Al at the symmetric tilt GB in hcp Ru with boundary plane (11$\bar{2}$2) and tilt axis [1$\bar{1}$00], substituting for Ru, 1.06 solute atoms per nm²; r²SCAN; shortest Al-Ru distance: 2.63 Å; Bader charge of the Al solute: 1.96 e; expansion normal to the boundary, relative to the clean one: 0.00 Å